{"formula": "a-InGaZnO₄ (low density, 4.75 g/cc)", "case": "In atom (bonded to 5 O at 2.11 to 2.20 Å), melt-quench model no. 3, without defects", "xc": "r²SCAN", "remark": "such values missed their lab check, which had only other elements; a learned potential made the glass", "quadrupole coupling C_Q of ¹¹⁵In [MHz]": 290, "field-gradient asymmetry η": 0.64}
{"formula": "amorphous phase of In-Ga-Zn-O with 10:1:1 cation stoichiometry", "case": "In atom (bonded to 5 O; 2.92 Å from the defect) at an O vacancy (charge +2; the missing O was bonded to 3 In; nearest metals In at 2.1 Å, In at 2.3 Å, In at 2.5 Å, In at 2.9 Å and In at 3.4 Å)", "xc": "HSE06 on r2SCAN geometries", "remark": "such values missed their lab check, which had only other elements; a learned potential made the glass", "quadrupole coupling C_Q of ¹¹⁵In [MHz]": 270}
{"formula": "amorphous phase of In-Ga-Zn-O with 3:1:2 cation stoichiometry", "case": "In atom (bonded to 5 O; 3.75 Å from the defect) at an O vacancy (charge +2; the missing O was bonded to 1 In and 3 Zn; nearest metals Zn at 2.2 Å, In at 2.3 Å, Zn at 2.5 Å, Zn at 2.5 Å and Zn at 3.4 Å)", "xc": "r²SCAN", "remark": "such values missed their lab check, which had only other elements; a learned potential made the glass", "quadrupole coupling C_Q of ¹¹⁵In [MHz]": 233, "field-gradient asymmetry η": 0.28}
{"formula": "amorphous In-Ga-Zn oxide (In:Ga:Zn = 4:1:1)", "case": "In atom (bonded to 5 O; 3.26 Å from the defect) at interstitial H (charge -1; as a hydroxyl; nearest metals In at 2.4 Å, In at 2.4 Å, In at 2.5 Å, In at 2.9 Å and Ga at 3.0 Å)", "xc": "r²SCAN", "remark": "such values missed their lab check, which had only other elements; a learned potential made the glass; metals trap two of the electrons, and in HSE06 such forms are almost never as stable as charge +1; includes a lasting rearrangement of the glass; the sign means little, as η is near 1", "quadrupole coupling C_Q of ¹¹⁵In [MHz]": 225, "field-gradient asymmetry η": 0.99}
{"formula": "amorphous phase of In-Ga-Zn-O with 2:1:1 cation stoichiometry", "case": "In atom (bonded to 5 O; 2.80 Å from the defect) at an O vacancy holding one H (charge -1; as H on metal; the missing O was bonded to 2 In and 1 Ga; nearest metals Ga at 1.5 Å, In at 1.7 Å, In at 2.3 Å, Ga at 3.8 Å and In at 3.9 Å)", "xc": "r²SCAN", "remark": "such values missed their lab check, which had only other elements; a learned potential made the glass; metals trap two of the electrons, and in HSE06 such forms are almost never as stable as charge +1", "quadrupole coupling C_Q of ¹¹⁵In [MHz]": -346, "field-gradient asymmetry η": 0.38}
{"formula": "amorphous In2O3", "case": "In atom (bonded to 5 O; 3.44 Å from the defect) at interstitial H (charge -1; as H on metal; nearest metals In at 1.8 Å, In at 1.9 Å, In at 3.2 Å, In at 3.3 Å and In at 3.4 Å)", "xc": "r²SCAN", "remark": "such values missed their lab check, which had only other elements; a learned potential made the glass; usually not the lowest form at this charge; includes a lasting rearrangement of the glass", "quadrupole coupling C_Q of ¹¹⁵In [MHz]": -217, "field-gradient asymmetry η": 0.19}
{"formula": "amorphous phase of In-Ga-Zn-O with 4:2:3 cation stoichiometry", "case": "In atom (bonded to 6 O; 2.51 Å from the defect) at interstitial H (charge -1; as a hydroxyl; nearest metals In at 2.3 Å, In at 2.5 Å, Zn at 2.5 Å, In at 2.6 Å and In at 2.8 Å)", "xc": "HSE06 on r2SCAN geometries", "remark": "such values missed their lab check, which had only other elements; a learned potential made the glass; metals trap two of the electrons, and in HSE06 such forms are almost never as stable as charge +1; the sign means little, as η is near 1", "quadrupole coupling C_Q of ¹¹⁵In [MHz]": 295}
{"formula": "amorphous indium gallium oxide with an atomic In:Ga ratio of 1:5", "case": "In atom (with a share of the trapped electrons; neighbours O at 2.18, 2.18, 2.23 and 2.42 Å; nearest metal Ga at 2.64 Å; 1.52 Å from the defect) at an O vacancy (charge 0; the missing O was bonded to 1 In and 2 Ga; nearest metals In at 1.5 Å, Ga at 1.8 Å, Ga at 2.5 Å, Ga at 3.4 Å and Ga at 3.7 Å)", "xc": "r²SCAN", "remark": "such values missed their lab check, which had only other elements; a learned potential made the glass", "quadrupole coupling C_Q of ¹¹⁵In [MHz]": -185, "field-gradient asymmetry η": 0.69}